amorphous gallium-zinc oxide (1:1 Ga:Zn), Ga atom (bonded to 4 O; 2.81 Å from the defect) at an O vacancy (charge 0; the missing O was bonded to 2 Ga and 1 Zn; nearest metals Ga at 1.6 Å, Zn at 1.7 Å, Ga at 2.8 Å, Zn at 3.0 Å and Ga at 3.2 Å) | DFT (r2SCAN) (remark: such values missed their lab check; a learned potential made the glass; the sign means little, as η is near 1) | nuclear quadrupole coupling constant C_Q of ⁷¹Ga 26.5 MHz | EFG tensor asymmetry 0.95
gallium arsenide in F-43m, no. 216, substitutional Sn on the Ga site at the As-core 90° Shockley partial, Burgers vector 1/6⟨112⟩, line along ⟨110⟩, glide plane (111), core structure: glide set, with the double-period reconstruction, one defect per 16.0 Å of line | HSE06 on r2SCAN geometries (remark: the same calculation in r2SCAN missed its lab check in Si; includes the potential of a charged line, which depends on the cell) | defect–dislocation binding energy at E_F = E_V + 0.25 eV, positive for attraction -0.12 eV | defect–dislocation binding energy at E_F = E_V + 1.11 eV, positive for attraction 1.39 eV
4H-silicon carbide, (B_Si–Cl_C) defect complex, in its lowest form at each charge | hybrid DFT (HSE06) (remark: not checked against measurements) | defect relaxation volume for q = 0 5.2 Å3 | rate of change of formation energy with (001) in-plane biaxial tensile strain at charge 0 -187 meV/% | lowest slope of formation energy vs. tensile strain among defect orientations, uniaxial stress along [100], charge 0 -109 meV/% | strain derivative of the defect formation energy for uniaxial stress along [100] (tensile strain positive), charge state 0, maximum over defect orientations -46 meV/%
amorphous indium-zinc oxide (2:1 In:Zn), In atom (bonded to 5 O; to 6 O without the defect; 2.38 Å from the defect) at an O vacancy (charge +2; the missing O was bonded to 2 In and 2 Zn; nearest metals Zn at 2.1 Å, In at 2.4 Å, Zn at 2.5 Å, In at 2.7 Å and In at 3.2 Å) | HSE06 on r2SCAN geometries (remark: such values missed their lab check, which had only other elements; a learned potential made the glass) | ¹¹⁵In quadrupolar coupling constant C_Q -308 MHz
N on O's site near the interface of amorphous HfO2 on amorphous InGaZn4O7, 0.2 Å into the amorphous InGaZn4O7 from interface 2, at a site bonded to 2 Hf + 1 Zn | hybrid DFT (HSE06) (remark: one site in one model) | net spin magnetic moment in charge state +5 0.00 μ_B | distance from the N atom to its nearest bonded neighbor, O, in the +5 charge state 1.232 Å | IAO charge on the nitrogen atom (q = +5) 0.32 e
single W adatom on the Ru(0001) surface whose outermost layer is one-quarter Ti | r2SCAN+rVV10 (remark: this method missed its lab check on metal adatoms; the added element's arrangement is assumed) | adatom adsorption energy E_ads (gas-phase atom as zero, negative if bound) -7.382 eV
gas-phase silylation YCp3 + SiH4 → Y(SiH3)Cp2 + CpH | ωB97X-D3(BJ) | ΔS_r(T = 298 K, P = 1 bar) 89.2 J/(mol K) | reaction zero-point energy change ΔE_ZPE -0.1 kJ mol⁻¹
amorphous In-Zn oxide (In:Zn = 5:1), Zn atom (bonded to 5 O; 2.46 Å from the defect) at an O vacancy holding two H (charge +2; as one H on metal and a hydroxyl; the missing O was bonded to 2 In and 1 Zn; nearest metals Zn at 1.8 Å, In at 2.2 Å, In at 2.5 Å, In at 3.4 Å and In at 3.4 Å) | HSE06 on r2SCAN geometries (remark: such values missed their lab check; a learned potential made the glass) | C_Q(⁶⁷Zn) -36.5 MHz
MgCl₂(10-14), ligand transfer Cl* + Ga(CH3)3 → CH3* + GaCl(CH3)2, which hands CH3 to a top Mg atom (originally bonded to 5 Cl), 1.56 nm² cell | r2SCAN+rVV10 (remark: not checked against measurements) | initial-state adsorption energy E_ads (negative values indicate binding) -0.85 eV | reaction energy from the separated reactants to the separated products 1.12 eV
a-Si₂N₂O with coverages of 1.7 nm⁻² for NH₂, 3.4 nm⁻² for OH and 3.4 nm⁻² for NH, etch step (*O)SiF3 + HCl(g) → *OH + SiClF3(g) (HCl breaking the last Si-O back bond; once the site has reacted with 2 HF; the site also has a dative bond to *NH2), at the Si that starts bonded to F at 1.64, F at 1.64, F at 1.67, N at 1.75 and O at 1.77 Å, whose 1.77 Å bond breaks, 1.18 nm² cell | rev-vdW-DF2//r2SCAN+rVV10 (remark: r2SCAN+rVV10 missed its lab check on barriers; a higher saddle may lie on the way; its edge-sharing tetrahedra may be unusually reactive; one patch of a glass that a learned potential made; one site of one small amorphous model; the by-product is still bonded; the reference surface relaxed to a lower form; the surface is metastable, as it has a lower form) | reverse barrier from the adsorbed products 1.77 eV
amorphous 1:3:6 indium-gallium-zinc oxide, O atom (bonded to 2 Ga and 2 Zn; 2.99 Å from the defect) at an O vacancy holding one H (charge -1; as H on metal; the missing O was bonded to 2 Ga and 2 Zn; nearest metals Zn at 1.8 Å, Zn at 2.2 Å, Ga at 2.7 Å, Ga at 3.1 Å and Ga at 3.4 Å) | HSE06 on r2SCAN geometries (remark: such values missed their lab check; a learned potential made the glass; it may ionize in a larger cell; metals trap two of the electrons, and in HSE06 such forms are almost never as stable as charge +1) | C_Q(¹⁷O) -2.84 MHz
surface reaction Ir(CH₂CHCH₂)₃(ads) + O(ads) → Ir(CH₂CHCH₂)₂(CH₂CHCH)(ads) + OH(ads) on Ir(111) bearing 5.0 preadsorbed O per nm², 1.61 nm² cell | harmonic transition-state theory on rev-vdW-DF2 (remark: this method missed its lab check on clean surfaces' barriers; the barrier may be too high, as the path starts above the reactants' lowest state; may be too fast, as any rise to the separated fragments isn't counted) | common logarithm of the rate constant of the forward reaction in s⁻¹ per site, at 200 °C and unit coverages 1.2 | common logarithm of the rate constant of the forward reaction in s⁻¹ per site, at 300 °C and unit coverages 3.3 | common logarithm of the rate constant of the forward reaction in s⁻¹ per site, at 400 °C and unit coverages 4.7
A-type lanthanum oxide, (Al_La–Al_La) defect complex, charge 0, Ci but nearly C2h symmetry, local vibrational mode: the 5th highest of 7, mostly of atoms other than the defect's Al and Al | DFT (r2SCAN) (remark: its lab check passed, but had no case like this) | ν_harm 670 cm-1
diffusion of the pair of substitutional Mg and a vacancy on Ti sites along the (011) twin boundary in C54 TiSi2, with a the shortest axis and c the longest | RPBE (remark: not checked against measurements) | E_seg relative to the same defect in bulk TiSi₂ (negative = bound) -1.10 eV
fluorinated α-phase Al₂O₃(0001) with 10.2 F per square nanometre, ligand transfer F* + AlCl(CH3)2 → CH3* + AlFCl(CH3), which hands CH3 to a top Al atom (originally bonded to 2 O and 2 F; already with 2 CH3 in place of as many F), 1.37 nm² cell | RPBE//r2SCAN+rVV10 (remark: not checked against measurements; the starting surface has a lower form) | initial-state adsorption energy E_ads (negative values indicate binding) -0.56 eV | ΔE from separated reactants to adsorbed products, prior to desorption 2.41 eV
near-interfacial V_O in an amorphous ZrO₂/SiO₂ bilayer, both layers amorphous, 4.1 Å into the amorphous SiO2 from interface 2, at a site bonded to 2 Si | hybrid DFT (HSE06) (remark: one site in one model; a metastable level; this method missed its lab check; includes rebonding) | configuration coordinate displacement ΔQ for the +1/0 transition 13.3 amu^½ Å
zirconium diboride in P6/mmm, no. 191, Sb solute, rich limits set by the pure elements or spontaneous vacancies, ignoring other compounds | RPBE on r2SCAN geometries (remark: the same calculation in r2SCAN missed its lab check; may not be converged with the cell's size; this route is in doubt) | activation energy for Zr-vacancy-mediated diffusion at equilibrium under Zr-rich conditions, referenced to the most stable site 10.48 eV | activation energy for Zr-vacancy-mediated diffusion at equilibrium under B-rich conditions, referenced to the most stable site 6.22 eV
SiO₂(101) (α-cristobalite, 4.9 single silanols/nm²), band of the Si-O stretch of O bonded to Hf and Si (mixed with the Hf-O stretch of O bonded to Hf and Si; one mode per cell) at the reacting site before the step O-HfCl3* + H2 → O-HfHCl2* + HCl (earlier: HfCl4 binds at O-H and loses Cl as HCl), 1.6 nm² cell | DFT-PBEsol (remark: such values missed their lab check in r2SCAN+rVV10) | ν̃_harm 1008 cm-1
the reaction Ni(CH2CHCH2)(Cp)* → Ni(CH2CHCH2)* + (Cp)* on Ni/Si-terminated NiSi(111) precovered with 2.6 H per nm², 1.16 nm² cell | optB88-vdW//rev-vdW-DF2 (remark: the same calculation in rev-vdW-DF2 missed its lab check on clean surfaces' barriers; the barrier may be too high, as the path starts above the reactants' lowest state; the layer rearranges into a higher form than its reference, and a lower one may exist; the clean surface was searched harder than the layer; DFT didn't follow the whole path; the clean surface's value is doubtful) | difference in gas-referenced transition-state energy between the covered and clean surfaces (covered − clean) 0.88 eV
2×1-reconstructed (100) face of germanium with one hydrogen atom chemisorbed on every dimer atom, band of the antisymmetric N-C stretch of CH3 bonded to N (3 modes per cell) at the reacting site after the step Ge-H* + Hf(NMe2)4 → Ge-Hf(NMe2)3* + HNMe2, 1.3 nm² cell | DFT-PBEsol (remark: the product may have lower forms) | mean length of the bonds involved in the stretch 1.443 Å
C on Si's site near the interface of nitrided SiO2 on the polar faces of 4H-SiC, 0.7 Å into the 4H-SiC from interface 1, the Si face, (0001), of 4H-SiC against nitrided SiO2 | DFT (r2SCAN) (remark: one site in one model; the same calculation in HSE06 missed its lab check) | Fermi level above the 4H-SiC VBM at which charge states +1 and 0 have equal formation energy 0.10 eV
o-phase Hf₀.₅Zr₀.₅O₂ MIM stack (TiN(111) electrodes, O excess of 5.6 atoms nm⁻²), added Al atom (bonded to 4 O at 1.78 to 1.82 Å; 3.1 Å into the orthorhombic Hf0.5Zr0.5O2 from the electrode's outer plane that the polarization points away from) at Al on Zr's site (3.1 Å into the orthorhombic Hf0.5Zr0.5O2 from the electrode's outer plane that the polarization points away from) in a stack | DFT (r2SCAN) (remark: one small model of the interface; the oxide has a head-to-head domain wall) | ground-state net Bader charge on the aluminum atom 2.57 e | electron gain on the core-hole atom in bands within about 1 eV of the Fermi level 0.05
zirconium trialuminide in I4/mmm, no. 139, freestanding 2.8-nm-thick (001)-oriented thin film, D023 structure, 19 atomic layers, both faces Al-terminated and cut 2.14 Å above the next Al/Zr layer | PBEsol on rescaled r2SCAN geometries (remark: not checked against measurements) | formation energy per atom relative to the bulk compound at 0 K (chemical potential of excess atoms taken from aluminum metal) 0.109 eV per atom | excess energy per unit nominal surface area at 0 K with metallic aluminum as the reference for surplus atoms 1.43 J m-2
short-circuited Au/PbTiO₃/Au heterostructure (tetragonal P4mm film, all layers (001)-oriented), 16 cation planes thick, ending in TiO2 below and PbO above, fcc Au strained to fit the film, abrupt single-domain model, polarized toward the top interface, reached by spontaneous reversal from the opposite polarity | TASK on r2SCAN+rVV10 geometries (remark: the same calculation in HSE06 missed its lab check; the electrode is strained by up to 5.7%) | electron Schottky barrier height with polarization pointing away from the interface 1.45 eV | φ_Bn at the interface where P points from the film into the electrode 0.51 eV | Φ_p (P pointing away from the interface) 1.05 eV | hole SBH at the interface on the head side of the polarization vector 1.99 eV